formula; space group; functional; result
K2O12VW3; C2/m, No. 12; r2SCAN+U; ΔHf -2.29 eV/atom
YIn2CrS6; R3; r2SCAN; elastic constant C15 -3.4 GPa
F7Fr3Mo; P4/mbm, No. 127; r2SCAN+U; ΔHf -2.94 eV/atom
AgCuF6Pt; P42nm, No. 102; r2SCAN+U; "shortest Pt–F bond length 1.97 Å; shortest Cu–F bond length 2.15 Å; shortest Ag–F bond length 2.30 Å"
LaOSn; P4/nmm, No. 129; r2SCAN; ρ × λ (worst axis) 131 ×10⁻¹⁶ Ω m²
BaIn2PaBr8; P2/m; r2SCAN+rVV10; electron band mass 16.00 m_0
BiFeO6Pt; P-31c, No. 163; r2SCAN+U; "elastic constant C11 261 GPa; elastic constant C12 103 GPa; elastic constant C13 105 GPa; elastic constant C33 162 GPa; elastic constant C44 106 GPa; elastic constant C15 0.4 GPa"
MnAl2AsO8; Cmmm; r2SCAN+U; "elastic constant C11 582 GPa; elastic constant C12 36.3 GPa; elastic constant C13 119 GPa; elastic constant C22 393 GPa; elastic constant C23 144 GPa; elastic constant C33 537 GPa"